First-principles data

Formula & Symmetry & Case & Method & Remark & Result \\
\hline
slab of Al0.25Ga0.75N with Si3N4-covered polar faces & - & N dangling bond (backed by two Si and one Ga) (charge +1; 1.4 Å into the amorphous Si3N4 from the interface at the metal face (0001) of Al0.25Ga0.75N; nearest its centre are N at 0.0 Å, N at 1.5 Å and Si at 1.9 Å) in a stack & PBEsol on HSE06 geometries & atoms' shifts narrowly missed their lab check; one small model of the interface & N 1s ΔBE due to the defect (initial state, single atom, r = 2.8 Å from the defect centre) 0.68 eV; mean defect-induced initial-state ΔEB(N 1s) over 2 atoms 2.9 Å from the defect's centre (3rd highest of 3 groups there) 0.31 eV; defect-induced N 1s BE shift without final-state effects (one atom 2.9 Å from the defect center, 2nd highest signed value of the 3 site types there) 0.35 eV; defect-induced N 1s XPS binding energy shift in the initial-state approximation for the one atom of the highest-valued of 3 types located 2.9 Å from the center of the defect 0.44 eV; N 1s ΔBE due to the defect (initial state, single atom, r = 3.0 Å from the defect centre) 0.43 eV; Si 2p ΔBE due to the defect (initial state, single atom, r = 3.0 Å from the defect centre) 1.16 eV \\
fluorinated m-ZrO2(-111) with 18.0 F/nm² & - & reaction Zr* + 4 F* + 4 CF3COOH(g) → Zr vacancy + Zr(CF3COO)4(g) + 4 HF(g) at a top Zr atom (originally bonded to 6 F; already out on the surface, 6.4 Å from its lattice site), in a rebuilt form of the surface, 1.33 nm² cell & rev-vdW-DF2//r2SCAN+rVV10 & r2SCAN+rVV10 missed its lab check on which materials etch; the surface has many rebuilt forms, and lower ones may exist; the surface is metastable, as it has a lower form & overall energy of reaction per atom etched 3.04 eV \\
bare Ru(0001) & - & surface Ru atom (bonded to H and 9 Ru; level with the adsorbate-free surface's top heavy atom) beside intact adsorbed Mo(NtBu)2(NMe2)2, coverage 0.63 per nm² & r2SCAN ΔSCF on r2SCAN+rVV10 geometries & its lab check passed, but had no case like this; partly dissociated, with a bond stretched by over 18% & Ru 3d5/2 BE (vs. EF, one-point calibration to experiment) 279.64 eV; ruthenium 3d5/2 core-electron binding energy shift (ΔCEBE) from the same level in the substrate -0.35 eV; initial-state Ru 3d5/2 chemical shift referenced to the substrate signal -0.29 eV; ΔBE_final(Ru 3d5/2) vs. substrate peak -0.06 eV \\
gas-phase dissociative electron attachment e⁻ + Te(NH2)(OtBu) → Te(NH2) + OtBu⁻ & - & - & PBE0-D3(BJ)//ωB97X-D3(BJ) & not checked against measurements & thermochemical threshold at 0 K 0.60 eV \\
La at the coincidence interface of Cu(111) with bcc Ta(110) & - & one solute atom per 0.78 nm², matched at 14:10 surface cells, rotated by 10.2°, Ta strained by 3.1% and -2.7% & GGA-PBEsol & not checked against measurements; an idealized interface, with no sites tried inside the Ta & lowest segregation energy, referenced to a substitutional site in bulk Cu (negative values favour segregation) -0.73 eV \\
NiSi & Pnma, orthorhombic & Ir impurity, rich limits set by the pure elements or spontaneous vacancies, ignoring other compounds & optB86b-vdW on r2SCAN geometries & not checked against measurements & equilibrium interstitial diffusion activation energy Q in the Ni-rich limit, measured from its lowest-energy site 3.73 eV; equilibrium interstitial diffusion activation energy Q in the Si-rich limit, measured from its lowest-energy site 4.71 eV \\
substitutional In_Si near the interface of HfO2 with an Si(001) substrate & - & 3.0 Å into the Si from interface 1, the upper (001) face of Si against HfO2 & r²SCAN & one site in one model; one charge is only metastable; the same calculation in HSE06 missed its lab check & ε(+1/0) − E_VBM, Si -0.03 eV \\
α-quartz SiO2 & P3_221, trigonal & S-for-O substitution adjacent to an As-for-Si substitution, charge 0, spin 1/2, about C1 symmetry, nucleus: O with 2 Si at 1.61 Å, 6.27 Å from the atom with the most spin & PBEsol on HSE06 geometries & - & isotropic ¹⁷O hyperfine constant A_iso -5.92 MHz; ¹⁷O anisotropic hfi parameter (A∥ − a)/2 -1.89 MHz; oxygen-17 quadrupole coupling constant (QCC) -4.85 MHz; spin-up minus spin-down electron count in the atom's Voronoi cell 0.011 electrons \\
gaseous Pt(CH3)(cod)Br & - & cod: 1,5-cyclooctadiene & ωB97X-D3(BJ) & - & μ_tot 6.79 D \\
bare Mo(110) slab & - & S atom (bonded to 4 Mo of the surface) of reacted SO2 (split into 2 × O (on Mo) and S (on Mo)), coverage 0.89 per nm² & PBEsol ΔSCF on r2SCAN+rVV10 geometries & other products may be lower & S 2p3/2 BE (vs. EF, one-point calibration to experiment) 161.72 eV \\
a-InGaZnO4 & - & Ga atom (bonded to 5 O; to 4 O without the defect; 2.65 Å from the defect) at interstitial H (charge +1; as a hydroxyl; nearest metals Ga at 2.6 Å, In at 2.7 Å, In at 2.7 Å, Ga at 3.0 Å and Zn at 3.4 Å) & LAK on r2SCAN geometries & such values missed their lab check; a learned potential made the glass; includes a lasting rearrangement of the glass & ⁷¹Ga quadrupole coupling C_Q (eQV_zz/h) -24.6 MHz \\
amorphous In-Ga-Zn oxide (In:Ga:Zn = 1:2:1) & - & Ga atom (bonded to 4 O; 2.68 Å from the defect) at interstitial H (charge -1; as a hydroxyl; nearest metals In at 2.6 Å, In at 2.6 Å, Ga at 2.7 Å, Ga at 2.8 Å and Ga at 3.0 Å) & r²SCAN & not checked against measurements; a learned potential made the glass; metals trap two of the electrons, and in HSE06 such forms are almost never as stable as charge +1; includes a lasting rearrangement of the glass; without the cell's charged background, about 0.2 eV higher per unit of positive charge; with the core hole its sign may differ & initial-state ΔBE(Ga 1s) vs. the Ga mean in the defect-free film 0.32 eV; Ga 1s binding energy shift in the initial-state approximation, relative to the same atom without the defect 0.54 eV \\
4H-SiC(000-1), with one H on each top C atom, after adsorbing 4.1 HF per nm² & - & 0.98 nm² cell & r2SCAN+rVV10 & a rebuilt layer, which a real surface needn't reach; from a provisional projection; on the hexagonally stacked one of this polytype's two terraces & pre-modification mean ICOHP of the back bonds to Si that survive, at surface C that becomes bonded to 1 added H -7.23 eV; average C-Si back-bond ICOHP after surface modification (unbroken bonds, surface C with 1 added H) -7.39 eV \\
the aqueous cleavage of the Si-O bond of Si(NH2)2(OH)-OSiH3 (a cluster model of silicon oxynitride) by HF with HCl & - & 3 further explicit waters, etchant at 1 mol/L, its parts already together, an alternative to the lowest path found, associative path & LC-ωPBE-D3(BJ)/SMD//B3LYP-D4 & this method missed its lab check & free energy of activation ΔG_act (25 °C, max. rise from reactants or any prior minimum) 43.4 kJ/mol \\
the reaction SiH3CH3* → SiH2CH3* + H* on Si-terminated TaSi2(10-12) precovered with 7.9 CH3 per nm² & - & 1.53 nm² cell & harmonic transition-state theory on r2SCAN+rVV10//rev-vdW-DF2 & the same calculation in rev-vdW-DF2 missed its lab check on clean surfaces' barriers; the layer has a lower arrangement that the search missed; the surface itself rearranges; counts from the reactant's rearranged layer; the top may be too high, as its layer is in a higher form than the reactant's; only an estimate, as no saddle converged & log10 γ (reaction probability per gas-phase collision with the surface, no blocking by the layer, 300 °C) -5.2 \\
Si(110)–SiO2 interface & - & Si atom (bonded to 1 H at 1.70 Å and 4 Si at 2.34 to 2.52 Å; bonded to the added H; 7.0 Å into the Si from the interface) at interstitial H (charge -1; 8.4 Å into the Si from the interface) in a stack & HSE06 ΔSCF & atoms' shifts narrowly missed their lab check; one small model of the interface; the frozen core made Si's shifts 12% too large in test molecules & ΔEB(Si 2p) relative to the same atom in the defect-free system -0.48 eV \\